Simulation summary

Calculations on a 5-layer stack of BN in Ab Bc Ca Ab Ca stacking (sites lettered from the bottom, anions in capitals) with HSE06 on r2SCAN+rVV10 geometries (remark: not checked against measurements) yield a difference in mean electrostatic potential at the atomic sites (layer 2 minus layer 1, counted from the bottom) of 133.5 mV, a difference in mean electrostatic potential at the atomic sites (layer 3 minus layer 2, counted from the bottom) of 119.0 mV, a difference in mean electrostatic potential at the atomic sites (layer 4 minus layer 3, counted from the bottom) of 112.6 mV and a difference in mean electrostatic potential at the atomic sites (layer 5 minus layer 4, counted from the bottom) of -128.9 mV.